With DFT-HSE06, we obtain for In3AlN4 [Cm] a calculated minimum direct band gap of 1.47 eV, a mass density of 6.31 g/cc and an E_compound − E_competing phases of 126 meV/atom.
With DFT-HSE06, we obtain for AgCd2AlO4 [I-42m] a calculated minimum direct band gap of 1.78 eV.
Calculations on TiCoPt [I4mm] with DFT-r2SCAN yield a mass density of 11.79 g/cc, an E_compound − E_competing phases of 83 meV/atom, a cohesive energy of 5.62 eV/atom and a D(EF) of 0.52 per eV per atom.
With DFT-r2SCAN, we obtain for Cu2V2O7(100) surface [Fdd2] a specific surface energy of 0.52 J/m².
Calculations on Ba7VW8O32 [P1] with B3LYP yield a formation enthalpy of -2.83 eV/atom.
Calculations on InSbTe3 [R3m] with HSE06 with spin-orbit coupling yield a calculated bandgap energy of 0.13 eV.
With DFT-HSE06, we obtain for ZnSnAsP [Cc] a calculated minimum direct band gap of 1.21 eV and a calculated energy gap including spin-orbit interaction of 1.15 eV.
With r2SCAN+rVV10, we obtain for AgGaGe2Se6 [Cc] an atomic volume of 26.4 Å^3/atom.
With DFT-r2SCAN, we obtain for KCdCl3 [Pnma] an atomic volume of 25.9 Å^3/atom.
Calculations on Ba2CaO3 [P-3m1] with r2SCAN (on a learned potential's structures, which DFT didn't relax again where its forces were small, with any size correction from that potential's own relaxations) yield a hydrogen interstitial migration energy along the most favorable pathway of 0.366 eV.
Calculations on Ge3Se4(201) surface [C2/m] with r2SCAN+rVV10 yield an electron work function of 4.95 eV.
With r2SCAN+rVV10, we obtain for C14 Laves phase YTc2(10-12) surface a specific surface energy of 2.26 J/m².